Task: estimate the B3LYP-D4/C-PCM with no outer waters result for aqueous [Au(NH3)3(H2O)]³⁺ (square planar, singlet).
Answer: shortest bond length from Au to ammonia 2.020 Å, longest bond length from Au to ammonia 2.051 Å and Au–O$_w$ bond distance 2.055 Å